NiCu2Al3 (space group P-3m1)
functional: PET-OMat-S (machine-learned potential)
bulk modulus: 133 GPa

monoclinic Ca4PNBr2 (space group P2/m)
functional: PET-OMAD-S (machine-learned potential)
bulk modulus: 45 GPa

triclinic GaBr2I (space group P-1)
functional: LDA
bulk modulus: 12 GPa

tetragonal Ti3Zn2In (space group P4/mmm)
functional: SevenNet-0 (machine-learned potential)
bulk modulus: 106 GPa

monoclinic Si2GeGa (space group Cm)
functional: PET-OMAD-S (machine-learned potential)
remark: doubtful: it relaxed to a cell whose proportions differ from the given one's by over 8%
bulk modulus: 50 GPa

tetragonal MgCd4Te5 (space group I-4m2)
functional: GGA-PBEsol
bulk modulus: 40 GPa

orthorhombic TiHfGaAl (space group Pmmm)
functional: HSE
bulk modulus: 120 GPa

rhombohedral SrRh2Zn (space group R-3m)
functional: optPBE-vdW
bulk modulus: 72 GPa

Mg4ZnS2TeSe2 (space group Cm)
functional: MACE-MPA-0 (machine-learned potential)
bulk modulus: 46 GPa

orthorhombic Co4GaAl2Sn (space group Pmmm)
functional: PET-OMat-S (machine-learned potential)
bulk modulus: 156 GPa

tetragonal AgCuZnSnTe4 (space group I-4)
functional: LDA
bulk modulus: 54 GPa

monoclinic Ti3Co6NiPt2 (space group C2/m)
functional: MACE-MPA-0 (machine-learned potential)
bulk modulus: 213 GPa